Calculated properties

[PET-MAD-S 1.6 (machine-learned potential)] orthorhombic MgSiAs2O8 [Amm2, no. 38]: volume per atom = 11.1 A^3/atom